First-principles data

Calculations on an O atom (bonded to 2 In and 1 Ga; 2.92 Å from the defect) at an O vacancy holding one H (charge -1; as H on metal; the missing O was bonded to 2 In and 1 Ga; nearest metals Ga at 1.9 Å, In at 2.0 Å, In at 2.2 Å, Zn at 3.3 Å and Zn at 3.4 Å) in low-density a-InGaZnO4 model with ρ = 4.75 g·cm⁻³ with LAK on r2SCAN geometries (remark: such values missed their lab check; a learned potential made the glass; the structure isn't a minimum in HSE06; metals trap two of the electrons, and in HSE06 such forms are almost never as stable as charge +1) yield a ¹⁷O NMR quadrupolar coupling parameter C_Q of 4.36 MHz.